Simulation summary

formula	case	theory	remark	result
the aqueous cleavage of the Si-O bond of Si(CH2SiH3)(OH)2-OSiH3 (a cluster model of a low-k film or a silane's monolayer) by HF2⁻	3 further explicit waters, etchant at 1 mol/L, associative path	PBE0-D3(BJ)/SMD//B3LYP-D4	this method missed its lab check; a lower path may exist	ΔG‡ at 25 °C (maximum rise in G from the reactants or any prior minimum) 78.3 kJ mol⁻¹; lg(k/s⁻¹) per bond from Eyring theory at 25 °C and c(etchant) = 1 mol/L -0.9
HF-induced splitting of WO2(OH)-OWO2OH (WO3 model cluster) at its W–O bond under aqueous conditions	3 further explicit waters, etchant at 1 mol/L, an alternative to the lowest path found, a path on which the metal first binds the new group	r2SCAN-D4/SMD//B3LYP-D4	this method missed its lab check; the metal has fewer neighbors than in many solids, so may react far more easily than its film; the metal may hold too few waters; ωB97M-V's barriers on metals are below measured ones; forms with a further bridge, which can be much lower, were left out	ΔG‡ at 25 °C (maximum rise in G from the reactants or any prior minimum) 44.4 kJ mol⁻¹
the aqueous cleavage of the P-O bond of PO(OH)2-OSi(OH)3 (a cluster model of phosphosilicate glass) by HF	3 further explicit waters, etchant at 1 mol/L, associative path	LC-ωPBE-D3(BJ)/SMD//B3LYP-D4	this method missed its lab check	ΔG‡ at 25 °C (maximum rise in G from the reactants or any prior minimum) 112.8 kJ mol⁻¹; lg(k/s⁻¹) per bond from Eyring theory at 25 °C and c(etchant) = 1 mol/L -7.0
aqueous oxidation of the Si-Si bond of SiH(OH)-SiH2 in the ring SiH(OH)(SiH2)4 (a cluster model of amorphous silicon) by H2O2	3 further explicit waters, etchant at 1 mol/L, an alternative to the lowest path found, multistep oxidation	ωB97M-V/C-PCM//B3LYP-D4	this method missed its lab check	ΔG‡ at 25 °C (maximum rise in G from the reactants or any prior minimum) 85.0 kJ mol⁻¹
the aqueous cleavage of the Si-O bond of Si(OH)2F-OSiH3 (a cluster model of SiO2) by water (helped by F⁻)	3 further explicit waters, etchant at 1 mol/L, associative path	PBE0-D3(BJ)/SMD//B3LYP-D4	this method missed its lab check	ΔG‡ at 25 °C (maximum rise in G from the reactants or any prior minimum) 48.5 kJ mol⁻¹; lg(k/s⁻¹) per bond from Eyring theory at 25 °C and c(etchant) = 1 mol/L 4.3
aqueous-phase Si–N bond breaking by H2SO4 in silicon nitride modeled by the Si(OH)3-NH2 cluster	3 further explicit waters, etchant at 1 mol/L, its parts already together, associative path	r2SCAN-D4/SMD//B3LYP-D4	this method missed its lab check; ωB97M-V's Si-N barriers are far below those from measured etch rates	ΔG‡ at 25 °C (maximum rise in G from the reactants or any prior minimum) 29.5 kJ mol⁻¹; log10 of the reaction rate per bond in 1/s from the Eyring equation at 25 °C with the preassociated etchant complex at 1 M 7.6
the aqueous cleavage of the Si-O bond of Si(CH=CH2)(OH)2-OSiH3 (a cluster model of a low-k film or a silane's monolayer) by water	3 further explicit waters, in pure water, associative path	r2SCAN-D4/SMD//B3LYP-D4	this method missed its lab check	ΔG‡ at 25 °C (maximum rise in G from the reactants or any prior minimum) 84.5 kJ mol⁻¹; common logarithm of the transition-state theory (TST) rate per bond per second in pure water at 25 °C -2.0
aqueous cleavage of the Hf-O bond of Hf(OH)3-OAl(OH)2(H2O) (a cluster model of doped or mixed HfO2) by HF with H3O⁺	3 further explicit waters, etchant at 1 mol/L, its parts already together, a path on which the metal first binds the new group	r2SCAN-D4/SMD//B3LYP-D4	this method missed its lab check; the metal has fewer neighbors than in many solids, so may react far more easily than its film; the metal may hold too few waters; ωB97M-V's barriers on metals are below measured ones; forms with a further bridge, which can be much lower, were left out	ΔG‡ at 25 °C (maximum rise in G from the reactants or any prior minimum) 41.8 kJ mol⁻¹; log10 of the reaction rate per bond in 1/s from the Eyring equation at 25 °C with the preassociated etchant complex at 1 M 5.5
splitting of the Zr–N bond of Zr(OH)3-NH2 (a molecular model of the oxidised surface of zirconium nitride) on reaction with H3PO4 in water	3 further explicit waters, etchant at 1 mol/L, a second alternative to the lowest path found, a path on which the metal first binds the new group	ωB97M-V/SMD//B3LYP-D4	this method missed its lab check; rough, as a constrained structure stands in for a saddle; the metal has fewer neighbors than in many solids, so may react far more easily than its film; the metal may hold too few waters; ωB97M-V's barriers on metals are below measured ones	ΔG‡ at 25 °C (maximum rise in G from the reactants or any prior minimum) 72.1 kJ mol⁻¹
the aqueous cleavage of the Si-N bond of Si(OH)3-NH2 (a cluster model of silicon nitride) by H3PO4	2 further explicit waters, etchant at 1 mol/L, associative path	LC-ωPBE-D3(BJ)/SMD//B3LYP-D4	this method missed its lab check; ωB97M-V's Si-N barriers are far below those from measured etch rates	ΔG‡ at 25 °C (maximum rise in G from the reactants or any prior minimum) 31.6 kJ mol⁻¹; lg(k/s⁻¹) per bond from Eyring theory at 25 °C and c(etchant) = 1 mol/L 7.3
reaction of the HF2⁻ anion with Ti(OH)2F–OTi(OH)3 (model compound for TiO2) that cleaves the Ti–O linkage in water	3 further explicit waters, etchant at 1 mol/L, an alternative to the lowest path found, a path on which the metal first binds the new group	r2SCAN-D4/SMD//B3LYP-D4	this method missed its lab check; the metal has fewer neighbors than in many solids, so may react far more easily than its film; the metal may hold too few waters; ωB97M-V's barriers on metals are below measured ones; forms with a further bridge, which can be much lower, were left out	ΔG‡ at 25 °C (maximum rise in G from the reactants or any prior minimum) 65.4 kJ mol⁻¹
aqueous cleavage of the Si-O bond of Si(OSiH3)2(SiH3)-OSiH3 (a cluster model of silicon's native oxide) by HF	3 further explicit waters, etchant at 1 mol/L, associative path	LC-ωPBE-D3(BJ)/SMD//B3LYP-D4	this method missed its lab check	ΔG‡ at 25 °C (maximum rise in G from the reactants or any prior minimum) 60.6 kJ mol⁻¹; lg(k/s⁻¹) per bond from Eyring theory at 25 °C and c(etchant) = 1 mol/L 2.2
Ga–O bond cleavage by HCl in the gallium silicate cluster model Ga(OH)2(H2O)-OSi(OH)3 in aqueous solution	3 further explicit waters, etchant at 1 mol/L, its parts already together, a path on which the metal first binds the new group	ωB97M-V/SMD//B3LYP-D4	this method missed its lab check; the metal has fewer neighbors than in many solids, so may react far more easily than its film; the metal may hold too few waters; ωB97M-V's barriers on metals are below measured ones; forms with a further bridge, which can be much lower, were left out	ΔG‡ at 25 °C (maximum rise in G from the reactants or any prior minimum) 30.2 kJ mol⁻¹; log10 of the reaction rate per bond in 1/s from the Eyring equation at 25 °C with the preassociated etchant complex at 1 M 7.5
the aqueous oxidation of the Ge-Si bond of Ge(SiH3)(OH)2-SiH3 (a cluster model of SiGe) by HOCl	3 further explicit waters, etchant at 1 mol/L, multistep oxidation	r2SCAN-D4/SMD//B3LYP-D4	this method missed its lab check; ωB97M-V's barriers for Ge and SiGe are far above those from measured etch rates	ΔG‡ at 25 °C (maximum rise in G from the reactants or any prior minimum) 50.6 kJ mol⁻¹; lg(k/s⁻¹) per bond from Eyring theory at 25 °C and c(etchant) = 1 mol/L 3.9
the aqueous cleavage of the Si-O bond of Si(OH)3-OPO(OH)2 (a cluster model of phosphosilicate glass) by HF2⁻	3 further explicit waters, etchant at 1 mol/L, associative path	ωB97M-V/C-PCM//B3LYP-D4	this method missed its lab check	ΔG‡ at 25 °C (maximum rise in G from the reactants or any prior minimum) 37.1 kJ mol⁻¹; lg(k/s⁻¹) per bond from Eyring theory at 25 °C and c(etchant) = 1 mol/L 6.3
H3PO4-induced splitting of InCl2(H2O)-PH2 (InP model cluster) at its In–P bond under aqueous conditions	3 further explicit waters, etchant at 1 mol/L, a path on which the metal first binds the new group	LC-ωPBE-D3(BJ)/SMD//B3LYP-D4	this method missed its lab check; the metal has fewer neighbors than in many solids, so may react far more easily than its film; the metal may hold too few waters; ωB97M-V's barriers on metals are below measured ones	ΔG‡ at 25 °C (maximum rise in G from the reactants or any prior minimum) 44.9 kJ mol⁻¹; lg(k/s⁻¹) per bond from Eyring theory at 25 °C and c(etchant) = 1 mol/L 4.9